Compound & Space group & Theory & Remark & Top optical phonon [cm-1] \\
\hline
Al$_{3}$P$_{2}$As & P-3m1 & GGA-PBEsol & without LO-TO splitting & 343 \\